Computed values

According to r²SCAN, tetragonal Ag2 Ga1 Sn1 in P4/mmm, No. 123 has a computed electronic band gap Eg with SOC included of 0.00 eV.

At the r²SCAN level, FrZn3F9 in P6/mmm shows a Zn 3d projected DOS at the Fermi level (states/eV per Zn atom) of 0.50 and a F 2p projected DOS at the Fermi level (states/eV per F atom) of 0.36.

At the r²SCAN level, orthorhombic Gd3 Lu1 O16 V4 in C222, No. 21 shows a per-atom electron population of the occupied Lu(4f) states of 14, an occupied Lu 4f band centre relative to the VBM of -1.60 eV, a per-atom electron population of the occupied V(3d) states of 2.9, an occupied V 3d band centre relative to the VBM of -2.99 eV, a per-atom electron population of the occupied O(2p) states of 4.8 and an occupied O 2p band centre relative to the VBM of -1.93 eV.

At the r²SCAN+rVV10 level, KInH in R-3m shows a reflectance at 450 nm of 37 %, a reflectance at 550 nm of 41 %, a reflectance at 633 nm of 35 % and a reflectance at 650 nm of 34 %.